Q: What does RPBE-D3//r²SCAN+rVV10 give for SiMe4 adsorbed on fluorinated monoclinic HfO2(001), with 7.6 bridging F per nm² (non-dissociative adsorption, θ = 0.95 nm⁻²) (remark: not checked against measurements; one of several forms of this termination; the surface is metastable, as it has a lower form)?
A: The E_ads (negative for stable adsorption) is -0.52 eV.

Task: estimate the RPA+rSE@PBEsol//r²SCAN+rVV10 result for RuO4 on amorphous SiO2 with 4.1 OH/nm² (non-dissociative adsorption, θ = 0.69 nm⁻²) (remark: not checked against measurements; one small patch, and a learned potential made the glass; the surface is metastable, as it has a lower form).
Answer: E_ads (negative for stable adsorption) -0.61 eV

Task: estimate the rev-vdW-DF2//r²SCAN+rVV10 result for octafluorocyclobutane adsorbed on Si(111), with one H on each top Si atom (non-dissociative adsorption, θ = 0.87 nm⁻²) (remark: not checked against measurements).
Answer: E_ads (negative for stable adsorption) -0.22 eV

Task: estimate the ωB97M-V//r²SCAN+rVV10 result for F2 on amorphous Al2O3 with 7.2 OH/nm² (non-dissociative adsorption, θ = 0.90 nm⁻²) (remark: not checked against measurements; one small patch, and a learned potential made the glass; the surface is metastable, as it has a lower form; at best metastable, as a reacted form is lower in r2SCAN+rVV10).
Answer: E_ads (negative for stable adsorption) 0.27 eV

Q: What does vdW-DF2 give for PH3 adsorbed on bare Mo(110) (coverage 0.89 per nm², intact) (remark: the same calculation in r2SCAN+rVV10 missed its lab check; at best metastable, as a reacted form is lower in r2SCAN+rVV10)?
A: The E_ads (negative for stable adsorption) is -0.21 eV.